With r2SCAN, we obtain for Zr₅NbC₅ in C2/m a rigidity modulus of 146 GPa and a Young's modulus of 357 GPa.
Calculations on MoGaB in Cmcm with r2SCAN yield a rigidity modulus of 132.8 GPa and a Young's modulus of 333 GPa.